Simulation summary

Compound  System  Method  Remark  Result
amorphous In-Ga-Zn-O (In:Ga:Zn = 5:1:6)  O atom (bonded to 2 In and 2 Zn; 2.97 Å from the defect) at an O vacancy holding one H (charge -1; as H on metal; the missing O was bonded to 4 Zn; nearest metals Zn at 1.8 Å, Zn at 1.9 Å, Zn at 2.1 Å, Zn at 2.1 Å and Ga at 3.5 Å)  HSE06 on r2SCAN geometries  such values missed their lab check; a learned potential made the glass; it may ionize in a larger cell; metals trap two of the electrons, and in HSE06 such forms are almost never as stable as charge +1  nuclear quadrupole coupling constant C_Q of ¹⁷O -1.71 MHz
low-cristobalite SiO2(101) carrying 4.9 Si-H per square nanometre  one impact of a neutral 25 eV Ar atom, incidence normal to the surface, impact site 0.1 Å from the uppermost Si atom, passing 0.68 Å from H sitting 1.3 Å above the top and 0.10 Å from Si sitting at the top, target at 0 K, taken at the strongest force on the projectile  PBEsol on r2SCAN geometries  not checked against measurements; one trajectory, not a mean  potential energy relative to the slab at rest and the projectile at infinity 12.97 eV
SiH3 on Si-terminated C54 TiSi2(111) with a preadsorbed iodine density of 5.9 × 10¹⁴ atoms/cm²  1.36 nm² of surface per periodic cell  optB88-vdW//rev-vdW-DF2  the same calculation in rev-vdW-DF2 missed its lab check on clean surfaces; the surface itself rearranges; the layer has a lower arrangement that the search missed  formation energy with SiH4(g) and H2(g) as reference states -0.25 eV; adsorption energy relative to that on the clean surface (positive = destabilized) 0.09 eV
the reaction H2* → 2 H* on Al-terminated Al3Ta(110) precovered with 3.6 N(CH3)2 per nm²  1.4 nm² cell  optB88-vdW//rev-vdW-DF2  the same calculation in rev-vdW-DF2 missed its lab check on clean surfaces' barriers; the saddle is mainly another motion than the bond's breaking  energy barrier for the surface reaction from the adsorbed initial state 0.93 eV; E_TS − E(separately adsorbed products) 1.43 eV; transition-state energy relative to the gas-phase reactant 0.83 eV
beta-Ga2O3  Ca–vacancy complex (Ca_Ga–V_Ga), 4-fold O-coordinated Ga site (mean distance 1.84 Å) and 4-fold O-coordinated Ga site (mean distance 1.84 Å), total magnetic moment 3 μB for q = +3 and 4 μB for q = +2  r²SCAN  it has rearranged away from the named sites; the same atoms are lower as another defect; the spin is unsure; one charge is never the lowest (negative U); one vibration describes it poorly; one charge would lose its carrier to a band; from an extrapolated curve; such values missed their lab check  electron–phonon coupling strength (Huang–Rhys factor) in charge state +3, from the geometry of charge state +2 48; electron–phonon coupling strength (Huang–Rhys factor) in charge state +2, from the geometry of charge state +3 130
a-InGaO (In:Ga = 1:5)  Ga atom (bonded to 4 O; to 5 O without the defect; 3.45 Å from the defect) at an O vacancy with two H 4.0 and 5.8 Å away (charge +2; as one H on metal and a hydroxyl; the missing O was bonded to 3 Ga; the metals nearest to the vacant site are Ga at 2.1 Å, Ga at 2.2 Å, Ga at 2.6 Å, Ga at 2.8 Å and Ga at 3.0 Å)  r²SCAN  not checked against measurements; a learned potential made the glass; includes a lasting rearrangement of the glass; without the cell's charged background, about 0.2 eV higher per unit of positive charge; with the core hole its sign may differ  initial-state Ga 1s core-level binding energy shift relative to the Ga average in the defect-free film 0.04 eV; Ga 1s binding energy shift without final-state effects, relative to the same atom in the absence of the defect 0.33 eV
IrH(PF3)4 + CH3 → Ir(PF3)4 + CH4 (abstraction, gas phase)  -  transition-state theory with Eckart tunneling on r2SCAN-D4//ωB97X-D3(BJ)  not checked against measurements; overstated, as the saddle lies below the reactants; strong spin-orbit coupling is left out  log10(k_∞/cm³ molecule⁻¹ s⁻¹) at 100 °C -12.4; log10(k_∞/cm³ molecule⁻¹ s⁻¹) at 200 °C -12.6; log10(k_∞/cm³ molecule⁻¹ s⁻¹) at 300 °C -12.7; log10(k_∞/cm³ molecule⁻¹ s⁻¹) at 400 °C -12.8
H-covered Ge(111)  reaction GeH3SiH3(g) + H* → GeH3* + SiH4(g) (exchange with a surface group; the molecule's Ge atom gives one of its own H atoms to the leaving group, and takes the surface's) at a surface Ge atom, 1.25 nm² cell  transition-state theory on ωB97M-V//r2SCAN+rVV10  not checked against measurements  decadic logarithm of the rate per available site in 1/s, from the gas phase over the barrier, at 1 Torr and 300 °C -8.9; decadic logarithm of the rate per available site in 1/s, from the gas phase over the barrier, at 1 Torr and 400 °C -7.1; decadic logarithm of the rate per available site in 1/s, from the gas phase over the barrier, at 1 Torr and 500 °C -5.7; common logarithm of the rate constant in s⁻¹ for the adsorbed reactant to cross the barrier at 300 °C -0.6; common logarithm of the rate constant in s⁻¹ for the adsorbed reactant to cross the barrier at 400 °C 1.4; common logarithm of the rate constant in s⁻¹ for the adsorbed reactant to cross the barrier at 500 °C 3.0